Simulation summary

Crystal, Space group, Case, Functional, Remark, Result
α-quartz SiO2, P3221, "Al on Si's site next to Ge on Si's site, charge 0, spin 1/2, about C1 symmetry, nucleus: Si with 4 O at 1.60 to 1.62 Å, 3.89 Å from the atom with the most spin", DFT-HSE06, "HSE06, which gave the structure, may spread the hole too far; the isotropic part lacks core polarization", ²⁹Si isotropic hyperfine coupling constant 7.31 MHz; anisotropic part b of the silicon-29 hyperfine interaction (where A∥ = a + 2b) -0.68 MHz
4H-SiC, -, "Pt(Si) center, hexagonal Si site, spin moment 0 μB in charge state +2 and 1 μB in charge state +1", HISS, this method missed its lab check, (+2/+1) defect level above the top of the valence band 0.72 eV; (+2/+1) defect level below the bottom of the conduction band 2.96 eV